At the r²SCAN level, NiPd2Zn (I4/mmm) shows a L* (CIELAB colour) of 84, a CIELAB a* of -2, a CIELAB yellow-blue coordinate b* of 4 and a C*ab of 4.

According to r²SCAN, SrPd4Bi (F-43m) has a Fermi-level density of states of 0.95 per eV per atom.

At the r²SCAN level, ScV2O4 (I41/amd) shows an antiferromagnetic ordering temperature of 343 K, a mean-field ordering temperature of 532 K, a paramagnetic Curie temperature θp of -279 K, a magnon bandwidth of 151 meV, a max. magnon speed of 30 km s⁻¹ and a spin-wave velocity along the slowest direction of 25 km s⁻¹.

According to r²SCAN, Ni12SiB5 (Immm) has a bulk modulus B0 of 250 GPa.

At the r²SCAN level, V2MoB6 (P6/mmm) shows a ρλ product along the least favorable axis of 10.9 ×10⁻¹⁶ Ω m².

According to r²SCAN, MgHfCoRh (F-43m) has a calculated band-gap energy (incl. SOC) of 0.00 eV.

According to r²SCAN+rVV10, C17H12FNO3 (P21) has a calculated Eg of 2.96 eV.

At the HSE level, La2Mo2O7 (Pnnm) shows a maximum absolute site-projected moment within Mo spheres of 0.68 μ_B.